{"formula": "amorphous InGaZnO4 (a-InGaZnO4)", "case": "O atom (neighbours Ga at 1.89 Å (which has 4 O), Ga at 2.04 Å (5 O), Zn at 2.08 Å (4 O), Zn at 2.16 Å (4 O); 3.71 Å from the defect) at an O vacancy (charge +2; the missing O was bonded to 1 Ga and 2 Zn; nearest metals Zn at 2.3 Å, Zn at 3.0 Å, Ga at 3.4 Å, Zn at 3.5 Å and Ga at 3.6 Å), 1 eV broadening, energy scale calibrated to ZnO's measured peak", "xc": "LAK with a full core hole on r2SCAN geometries", "remark": "not checked against measurements; a learned potential made the glass; includes a lasting rearrangement of the glass", "O K-edge XANES peak height (absolute cross section, peak 1 of 2) [Mb]": 1.42, "O K-edge XANES peak height (absolute cross section, 2nd of 2 peaks) [Mb]": 0.61}